r2SCAN predicts that Ba2ZnO3 in Pnma has a theoretical lowest direct bandgap of 3.167 eV.
rev-vdW-DF2 predicts that PSCl in P3m1, No. 156 has a bulk modulus of 34 GPa.